Compound  Space group  System  Functional  Remark  Result
monoclinic Ge2HfO7Sn  C2  -  DFT-HSE06  -  lattice constant a 7.201 Å; lattice constant b 8.766 Å; lattice constant c 4.859 Å
Rb2MgCl2I2  I4/mmm  (100) surface, 12.7 Å film  mBEEF  -  electron affinity 1.89 eV
monoclinic CaPt2Zn  C2/m  neutral H interstitial (H_i), 36-atom host supercell, chemical potentials taken from the elemental phases  DFT-r2SCAN  -  defect formation energy 0.16 eV
Ti2PdN  P63/mmc  neutral N vacancy, 32-atom cell, from the pure elements  DFT-PBEsol  -  defect formation energy 4.27 eV
CoNiSi4  Pmmn  -  DFT (LDA)  -  density of states within about 0.4 eV of the Fermi level 0.200 states/eV per atom
orthorhombic InN6Sc3Y2  Pmm2  neutral Sc vacancy (V_Sc) (site 1 of 3), 24-atom host supercell, chemical potentials taken from the elemental phases  SevenNet-l3i5 (machine-learned potential)  -  defect formation energy 8.46 eV
W4Mo4CoNi  P1  -  DFT-r2SCAN  -  net moment 0.21 μB per atom
hexagonal Cu2Nb (11-20) surface  P6/mmm  thickness t = 4.2 Å  optB86b-vdW  -  density of states within about 0.2 eV of the Fermi level 1.236 states/eV per atom
TiZnGa  -  (11-20) film, about 8 Å thick, with Pb for the outermost Ga  DFT-PBEsol  -  mean distance to the nearest neighbour 2.586 Å; height between the outermost atoms 7.324 Å; distance from a replaced site to the nearest atom of the rest of the film 2.678 Å
monoclinic Mg7PTe8  Cm  pair in the far arrangement  DFT-PBEsol  -  interaction energy of the pair (negative for attraction) -0.334 eV
orthorhombic MoPtTi3 (110) surface  Cmcm  thickness t = 8.5 Å  r2SCAN+rVV10+SOC  -  work function 4.06 eV
In2Ga5P3Sb4  P1  Zn substituting for Ga (site 3 of 5), 1 in 15  PET-OMat-S (machine-learned potential)  -  substitution energy 0.32 eV
rhombohedral In3Pd4  R-3  -  DFT-HSE06  -  density of states within about 0.4 eV of the Fermi level 0.293 states/eV per atom
MgLa2Zn  P4/mmm  -  DFT-HSE06  -  density of states within about 0.4 eV of the Fermi level 0.773 states/eV per atom
orthorhombic Ni2P3V4  Amm2  -  MACE-MPA-0 (machine-learned potential)  -  lowest optical phonon at the zone centre (negative if imaginary) 126.4 cm⁻¹
Fe4Sn6Y  -  (001)-oriented slab, around 9 Å in thickness, indices relative to the ordered structure's axes, outermost Sn exchanged for Ge  AM05  -  density of states within about 0.2 eV of the Fermi level 0.810 states/eV per atom; spin polarisation near the Fermi level -30.73 %; largest spin moment on one atom 1.690 μB
rhombohedral AlSbTeZn (11-20) surface  R3m  thickness t = 6.5 Å  TM  -  ionization potential 5.14 eV
rhombohedral SSbSc2  R-3m  substitutional O on the S site (O_S), 1 out of 7  r2SCAN-L  -  density of states within about 0.4 eV of the Fermi level 0.462 states/eV per atom
cubic Be4GeLi8Sn3  P-43m  -  HSEsol  doubtful: it includes the strain energy of another functional's geometry  energy of mixing from Li2BeSn and Li2BeGe in the F-43m structure 9.027 meV/atom
tetragonal GeLa2Ni2Si  P4mm  neutral Ni antisite on the Ge site (Ni_Ge), 24-atom host supercell, chemical potentials taken from the elemental phases  DFT-PBEsol  -  defect formation energy 1.78 eV
tetragonal MoPd12Sn3  P4/mmm  substitutional Sb on the Sn site (Sb_Sn) (site 1 of 2), 1 out of 6  PET-OMat-S (machine-learned potential)  -  substitution energy 0.55 eV
Hf2TiPt9  P4/mmm  neutral Pt-on-Hf antisite, 48-atom cell  DFT-r2SCAN  -  mean outward shift of the defect site's first shell of neighbours 0.017 Å; largest shift of a host atom 0.065 Å
rhombohedral As3PSc8Se4  R-3m  substitutional S on the Se site (S_Se) (site 1 of 2), 1 out of 8  DFT-r2SCAN  -  substitution energy -0.33 eV
monoclinic AsAt3P2Sr6  C2/m  -  DFT-PBEsol  -  bulk modulus 30 GPa
triclinic NiPd4Pt  P1  -  DFT-r2SCAN  -  density of states within about 0.4 eV of the Fermi level 1.072 states/eV per atom; spin polarisation near the Fermi level -34.53 %; largest spin moment on one atom 1.255 μB
rhombohedral AuH2Li (11-20) surface  R-3m  thickness t = 4.7 Å  r2SCAN+D3(BJ)-ATM  -  ionization potential 5.15 eV
MnRh2Al  Fm-3m  (110) surface, 4.2 Å film  DFT (LDA)  -  density of states within about 0.2 eV of the Fermi level 0.912 states/eV per atom; largest spin moment on one atom 3.927 μB
FeNi5Pt8In2  Fmmm  -  MACE-MPA-0 (machine-learned potential)  -  transverse speed of sound in a polycrystal 2.121 km/s; elastic Debye temperature 290.2 K
W2GeSi3  P21/m  (010) surface, 9.1 Å film  DFT-r2SCAN  -  surface energy 2.24 J/m²
Zr5Fe4Rh  P4/mmm  (101) surface, 9.3 Å film  DFT-r2SCAN  -  work function 3.86 eV
tetragonal Al4CoGe2Y2 (101) surface  I4/mmm  thickness t = 8.0 Å  DFT-PBEsol  -  density of states within about 0.2 eV of the Fermi level 0.630 states/eV per atom
orthorhombic CaO4Ti2  Cmcm  substitutional Mg on the Ca site (Mg_Ca), 1 out of 6  DFT-HSE06  -  substitution energy 1.38 eV